rock-salt zirconium(IV) carbide by r2SCAN+rVV10 → bulk modulus K 234 GPa; vs measured: bulk modulus 206 GPa (298 K)
BaCaAg3 (Cmcm) by phonons alone in r2SCAN, at 300 K → electron mean free path at 300 K 11.7 nm, phonon-limited electrical resistivity at 300 K (r2SCAN, including any spin-orbit correction) 18.68 μΩ cm
tetragonal BaSrZr2O6 (P4/mmm) by r2SCANh (remark: without LO-TO splitting) → ω_max(Γ) 770 cm-1
orthorhombic tungsten(VI) fluoride, (010) slab by r2SCAN+rVV10 → surface energy γ 0.1 J m⁻²
tetragonal Cu2BeGeTe4 (I-4) by r2SCAN+rVV10 → max. principal κL (300 K, BTE, r2SCAN) 13.00 W m-1 K-1
NaMgAl3 (I-4m2) by G0W0@r2SCAN → G0W0 quasiparticle lifetime of electrons 2 eV above the Fermi level 10.1 fs, electron IMFP at 2 eV (G0W0) 7.3 nm, electron IMFP at 5 eV (G0W0) 1.59 nm, quasihole lifetime at 2 eV from one-shot GW 3.9 fs, inelastic scattering length of holes at 2 eV in the G0W0 approximation 2.6 nm
monoclinic Mg4ZnO5 (C2/m) by r2SCAN+rVV10 → crystallographic density Dx 4.33 g/cm^3, decomposition energy ΔEd (compound minus competing phases) 14 meV/atom, crystal binding energy relative to isolated atoms 5.06 eV atom⁻¹
chalcopyrite copper aluminum selenide by r2SCAN → modulus of elasticity in shear 32 GPa, Young's modulus 83 GPa
cubic Ga7AlSb8 (F-43m) by r2SCAN's bands fitted to HSE06's (with spin-orbit coupling) → HSE06+SOC band gap of the bands used 0.76 eV
chalcopyrite cadmium silicon diphosphide by strained cells' stresses (r2SCAN+rVV10) → longitudinal elastic modulus (AMSET input) 142 GPa
monoclinic Sc8As4Se3 (C2/m) by r2SCAN → modulus of elasticity in shear 54 GPa, Young's modulus 132 GPa
monoclinic Cu2ZnSiTeSe3 (Cm) by r2SCAN → modulus of elasticity in shear 30 GPa, Young's modulus 79 GPa